{"formula": "Fe₃Ir₂Ni₅", "sg": "P3m1", "case": "+3% uniaxial strain along [0001]", "xc": "v2-sregTM", "magnetic moment per atom [μ_B/atom]": 1.16}